Computed values

r²SCAN+rVV10 predicts that the reaction O-H* + (O)2Ta(NMe2)3* → (O)3Ta(NMe2)2* + HNMe2 (later ligand exchange; following O-H* + Ta(NMe2)5 → O-Ta(NMe2)4* + HNMe2 and then O-H* + O-Ta(NMe2)4* → (O)2Ta(NMe2)3* + HNMe2; the grafted Ta is bonded to two O of the surface) on amorphous SiO₂ with a surface OH density of 4.1 nm⁻² (calculated in a cell of 1.45 square nanometers) (remark: this method missed its lab check on barriers; a higher saddle may lie on the way; one patch of a glass that a learned potential made) has an energy barrier of 0.55 eV, an E_a,rev (from adsorbed products) of 0.81 eV and an overall barrier for reaction and desorption, taken as the largest uphill energy difference from any earlier to any later state of 0.83 eV.